- monoclinic Gd2SCl4 (space group No. 15): TM maximum local spin moment 6.758 μ_B